First-principles data

Rb2TeO2F4, (110)-oriented film, about 10 Å thick ({10-10} on the underlying hexagonal axes), with Cs for the outermost Rb by HSE06 → computed band gap 5.05 eV
benitoite-type BaSi4O9, Rh_{Si} (4-fold site), 1 in 8 by HSE06 → substitution energy 8.39 eV
trigonal Al3N2As (No. 156), v_{Al}⁰ (site 6 of 6), 36-atom cell, from the pure elements by PET-MAD-S 1.6 (machine-learned potential) → defect formation energy 2.06 eV
tetragonal Fe2BaSi2(101) (No. 139), 7.6 Å film by HISS (remark: doubtful: it includes the strain energy of another functional's geometry) → surface energy -0.90 J/m²
tetragonal Al2FeSc(110) (No. 123), 8.3 Å film by rMS-RPBEl → density of states within about 0.2 eV of the Fermi level 0.667 states/eV per atom, spin polarisation near the Fermi level -0.52 %, largest spin moment on one atom 2.332 μB
hexagonal Cu2Nb(10-11) (No. 191), 10.5 Å film by HSE06 → work function 4.25 eV
monoclinic Sn3Pd2Ca3 (No. 12) by HSE06 (remark: doubtful: it includes the strain energy of another functional's geometry) → energy of formation -0.77 eV per atom
Sc3FeC4 (Immm), (010) surface, 6.5 Å film by PBEsol → net moment 0.08 μB per atom
GeSb4S7 (P21/m), Cl substituting for S (site 6 of 7), 1 in 28 by r2SCAN+rVV10 (remark: doubtful) → substitution energy 0.14 eV
cubic Ni3Sb (No. 223), N_{i}⁰, 32-atom cell by r2SCAN → density of states within about 0.4 eV of the Fermi level 0.814 states/eV per atom
hexagonal Fe6BGe2 (No. 189), v_{Ge}⁰, 27-atom cell by PBEsol+DMFT → largest lasting moment of a d shell in the paramagnet 1.811 μB, largest instantaneous moment of a d shell 2.328 μB
rhombohedral ordered PbS0.5Se0.25Te0.25 (No. 166), Ga_{Pb} (next to 3 S and 3 Se), 1 in 16 by MACE-MPA-0 (machine-learned potential) → substitution energy 0.55 eV